DFT results

Task: estimate the r²SCAN result for Ca4Cd3ZnHf8O24 (P-1).
Answer: net magnetic moment μ 0.0 μB/atom